Crystal, Case, Theory, ZPE correction to the activation energy relative to the adsorbed state [eV], ZPE correction to the TS energy (relative to separated reactants) [eV], ZPE contribution to the adsorption energy of the intact reactant [eV], Reaction zero-point energy change ΔZPE (infinitely separated reactants to infinitely separated products) [eV]
(2×1) dimer reconstruction of silicon (100) bearing one chemisorbed hydrogen atom on each dimer atom, "reaction Si-H* + AlMeCl2 → Si-AlCl2* + CH4 (ligand exchange on a hydrogen-ended surface), cell area 1.18 nm²", r²SCAN+rVV10, -0.03, -0.02, 0.02, 0.07